Calculated properties

Q: What does DFT-r2SCAN give for amorphous Ge₂₇S₄₀Se₃₃ (remark: a learned potential made the glass)?
A: The dielectric constant κ (static) is 6.44.

Q: What does DFT-r2SCAN give for amorphous Al₀.₆₄La₀.₂₁Hf₀.₁₅O₁.₅₇₅ (remark: a learned potential made the glass)?
A: The dielectric constant κ (static) is 13.9.

Task: estimate the r²SCAN with HSE06's shift result for amorphous Si62N30B8 at 2.474 g/cm³ (remark: a learned potential made the glass; this method failed a lab check: refractive index).
Answer: refractive index (633 nm) 3.598

Task: estimate the r²SCAN with HSE06's shift result for amorphous Ge₃₂Se₆₈ (remark: a learned potential made the glass; this method failed a lab check: Tauc gap, between like materials).
Answer: calculated Tauc gap 1.36 eV

Q: What does r²SCAN+rVV10 give for amorphous In₀.₆₈Zn₀.₃₂O₁.₃₄ (remark: a learned potential made the glass)?
A: The dens. is 6.583 g/cm3, the modulus of elasticity in tension is 108 GPa, the average cation coordination is 5.15, the average distance between bonded atoms is 2.115 Å and the formation energy per atom (E_form) is -1.71 eV per atom.

Q: What does r²SCAN+rVV10 give for amorphous Al₀.₇₂B₀.₁₇Si₀.₁₁O₁.₅₅₅ (remark: a learned potential made the glass)?
A: The dens. is 2.876 g/cm3, the modulus of elasticity in tension is 124 GPa, the average cation coordination is 4.24, the average distance between bonded atoms is 1.736 Å and the formation energy per atom (E_form) is -3.05 eV per atom.

Q: What does r²SCAN with HSE06's shift give for amorphous Zr₀.₆₉Nb₀.₃₁O₂.₁₅₅ (remark: a learned potential made the glass)?
A: The calculated Tauc gap is 4.30 eV and the refractive index (633 nm) is 2.226.

Task: estimate the r²SCAN with HSE06's shift result for amorphous Zr₀.₃₂Ge₀.₀₅Te₀.₆₃O₂ (remark: a learned potential made the glass).
Answer: calculated Tauc gap 3.84 eV and refractive index (633 nm) 2.093

Task: estimate the DFT-r2SCAN result for amorphous In₀.₈₂Zn₀.₁₃Ge₀.₀₅O₁.₄₆ (remark: a learned potential made the glass).
Answer: dielectric constant κ (static) 17.6

Task: estimate the r²SCAN with HSE06's shift result for amorphous Si oxynitride with 82% N (remark: a learned potential made the glass).
Answer: calculated Tauc gap 4.58 eV and refractive index (633 nm) 1.963

Q: What does r²SCAN+D3 give for amorphous Ge₃₆Se₆₄ (remark: a learned potential made the glass)?
A: The formation energy per atom (ΔEf) is -0.183 eV per atom.

Q: What does DFT-r2SCAN give for amorphous In56Mg21Sn16Zn7 oxide (remark: a learned potential made the glass)?
A: The dielectric constant κ (static) is 14.3.

Q: What does r²SCAN with HSE06's shift give for amorphous Y₀.₆₆Zr₀.₃₄OxNy (N/(N+O) = 0.25) (remark: a learned potential made the glass)?
A: The calculated Tauc gap is 3.65 eV and the refractive index (633 nm) is 2.222.

Q: What does r²SCAN with HSE06's shift give for amorphous Sb30Ge12Te58 (remark: a learned potential made the glass)?
A: The refractive index (1550 nm) is 4.882.

Q: What does r²SCAN+rVV10 give for amorphous Ge30Se55S15 (remark: a learned potential made the glass)?
A: The dens. is 3.806 g/cm3, the modulus of elasticity in tension is 14.1 GPa, the average atomic coordination is 2.60, the average distance between bonded atoms is 2.344 Å and the formation energy per atom (E_form) is -0.199 eV per atom.

Q: What does r²SCAN+rVV10 give for amorphous Hf₀.₆₈Al₀.₃₂O₁.₈₄ (remark: a learned potential made the glass)?
A: The dens. is 7.919 g/cm3, the modulus of elasticity in tension is 159 GPa, the average cation coordination is 5.91, the average distance between bonded atoms is 2.033 Å and the formation energy per atom (E_form) is -3.59 eV per atom.

Task: estimate the DFT-r2SCAN result for amorphous Zn₀.₅₁Sn₀.₄₉O₁.₄₉ (remark: a learned potential made the glass).
Answer: dielectric constant κ (static) 14.0

Task: estimate the r²SCAN with HSE06's shift result for amorphous Ge₁₉S₁₇Sb₃₆Te₂₈ (remark: a learned potential made the glass).
Answer: refractive index (1550 nm) 4.642

Task: estimate the r²SCAN with HSE06's shift result for amorphous Zn50Hf28In22 oxide (remark: a learned potential made the glass).
Answer: refractive index (633 nm) 2.050

Task: estimate the r²SCAN with HSE06's shift result for amorphous Ta₀.₇₇Zr₀.₁₈Bi₀.₀₅O₂.₃₆ (remark: a learned potential made the glass).
Answer: calculated Tauc gap 4.46 eV and refractive index (633 nm) 2.159

Task: estimate the r²SCAN with HSE06's shift result for amorphous Hf₀.₆₅Al₀.₃₅OxNy (N/(N+O) = 0.4) (remark: a learned potential made the glass).
Answer: calculated Tauc gap 3.67 eV and refractive index (633 nm) 2.243

Task: estimate the r²SCAN+rVV10 result for amorphous Zr₀.₈₁Al₀.₁₃Sc₀.₀₆OxNy (N/(N+O) = 0.5) (remark: a learned potential made the glass).
Answer: dens. 5.234 g/cm3, modulus of elasticity in tension 143 GPa, average cation coordination 5.69, average distance between bonded atoms 2.132 Å and formation energy per atom (E_form) -2.56 eV per atom

Q: What does r²SCAN with HSE06's shift give for amorphous Zr₀.₄₇Hf₀.₃₁Si₀.₁₆Ti₀.₀₆O₂ (remark: a learned potential made the glass)?
A: The calculated Tauc gap is 4.93 eV and the refractive index (633 nm) is 2.031.

Task: estimate the DFT-r2SCAN result for amorphous La60Ga40 oxide (remark: a learned potential made the glass).
Answer: dielectric constant κ (static) 20.7

Q: What does r²SCAN+rVV10 give for amorphous Zr64Sr21La15 oxide (remark: a learned potential made the glass)?
A: The dens. is 5.298 g/cm3, the modulus of elasticity in tension is 102 GPa, the average cation coordination is 6.38, the average distance between bonded atoms is 2.283 Å and the formation energy per atom (E_form) is -3.62 eV per atom.

Q: What does DFT-r2SCAN give for Fe₇₂Hf₁₆P₁₂ glass (remark: a learned potential made the glass)?
A: The dens. is 9.012 g/cm3, the average atomic coordination is 12.2, the average distance between bonded atoms is 2.663 Å and the formation energy per atom (E_form) is -0.144 eV per atom.

Task: estimate the r²SCAN+rVV10 result for amorphous Zn₀.₆₅Sn₀.₁₅In₀.₁₃Ga₀.₀₇O₁.₂₅ (remark: a learned potential made the glass).
Answer: dens. 6.074 g/cm3, modulus of elasticity in tension 113 GPa, average cation coordination 4.76, average distance between bonded atoms 2.027 Å and formation energy per atom (E_form) -1.67 eV per atom

Q: What does r²SCAN with HSE06's shift give for amorphous Ge₅Si₅Te₉₀ (remark: a learned potential made the glass)?
A: The refractive index (1550 nm) is 4.565.

Task: estimate the DFT-r2SCAN result for amorphous Nb₀.₀₇W₀.₀₅Te₀.₈₈O₂.₀₈₅ (remark: a learned potential made the glass).
Answer: dielectric constant κ (static) 24.0

Q: What does r²SCAN+rVV10 give for amorphous Zn55In45 oxide (remark: a learned potential made the glass)?
A: The dens. is 6.195 g/cm3, the modulus of elasticity in tension is 97.4 GPa, the average cation coordination is 4.77, the average distance between bonded atoms is 2.073 Å and the formation energy per atom (E_form) is -1.64 eV per atom.

Q: What does r²SCAN with HSE06's shift give for amorphous Ge36Sb17Te32S15 (remark: a learned potential made the glass)?
A: The refractive index (1550 nm) is 4.670.

Q: What does r²SCAN+rVV10 give for amorphous C₀.₅₇H₀.₄₃ (density 1.679 g/cm³) (remark: a learned potential made the glass)?
A: The modulus of elasticity in tension is 83.0 GPa, the average atomic coordination is 3.30, the average distance between bonded atoms is 1.444 Å, the formation energy per atom (E_form) is 0.0996 eV per atom and the P is 4.1 GPa.